compound & space group & case & theory & remark & result \\
\hline
CuSi15N32 & R-3 & - & PBE0 & the magnetic order is undecided & net magnetization 0.02 μB/atom \\
Cu2CdGeTe4 & I-42m & (110) surface & r2SCAN meta-GGA & on (110), next to Cd, Cu and Te & DFT-r2SCAN energy of side-by-side H$_2$ dissociation products 0.29 eV \\
tetragonal La$_4$Ir (101) surface & I4$_1$/amd & - & GGA-PBEsol & - & surface formation energy 0.70 J m⁻² \\
tetragonal ordered Hg$_{0.25}$Cd$_{0.75}$Te & I$\bar{4}$2m & $\mathrm{Co_{i}}$ center & r²SCAN+rVV10 & - & volume occupied by a single inserted Co atom 20.8 Å^3; net cell magnetic moment change ΔM for one added Co atom 1.95 μB \\
Ca3Hg & Pnma & - & r2SCAN meta-GGA & - & D$_{calc}$ 3.79 g/cm³; decomposition energy (negative if stable) -11 meV atom⁻¹; cohesive energy (E$_{coh}$) 2.03 eV atom⁻¹; Fermi-level density of states 0.48 per eV per atom \\
La2NiGa10 & I4/mmm & - & r²SCAN+rVV10 & - & E$_f$ -0.56 eV atom⁻¹ \\
Al2SnTe & I-42d & - & HSE06+D3 & - & E$_f$ -0.10 eV atom⁻¹ \\
monoclinic CaTi$_2$F$_{10}$ (10$\bar{1}$) surface & C2/m & - & r2SCAN meta-GGA & - & surface formation energy 0.21 J m⁻² \\